First-principles data

orthorhombic SnIn3Al4Cu4Sc4 in Immm by GGA-PBEsol → density of states within about 0.4 eV of the Fermi level 0.492 states/eV per atom, shear modulus (Hill average) 56.21 GPa, Young's modulus (Hill average) 140.1 GPa, highest zone-centre vibration of the computed cell 333.1 cm⁻¹, energy of mixing from ScCuAlSn and ScCuAlIn in the Pmmm structure -3.264 meV/atom, Poisson's ratio (Hill average) 0.246
trigonal In4N2PAs in P3m1, Te replacing P, 1 in 4 by SOGGA11 → density of states within about 0.4 eV of the Fermi level 0.106 states/eV per atom
rhombohedral Sn4AgAu2 in R-3m by SCAN → density of states within about 0.4 eV of the Fermi level 0.367 states/eV per atom
Y2Co2Ga in C2/m, Hg substituting for Ga, 1 in 6 by BEEF-vdW → density of states within about 0.4 eV of the Fermi level 0.975 states/eV per atom, spin polarisation near the Fermi level -16.95 %, largest spin moment on one atom 0.572 μB
tetragonal NbTa4 in I4/m, neutral Ta vacancy, 25-atom cell by optB88-vdW → density of states within about 0.4 eV of the Fermi level 1.327 states/eV per atom
trigonal TaHf2S4Se2 in P3m1, neutral Ta on the Hf site (next to 6 S), 36-atom cell by r2SCAN+rVV10 → density of states within about 0.4 eV of the Fermi level 0.331 states/eV per atom
orthorhombic Sn3Nb10Ta2As in Pmmm, Ga replacing Sn (next to 12 Nb), 1 in 6 by HSEsol → density of states within about 0.4 eV of the Fermi level 0.754 states/eV per atom
triclinic V2Zr3HfN6 in P-1 by r2SCAN+rVV10 → density of states within about 0.4 eV of the Fermi level 0.465 states/eV per atom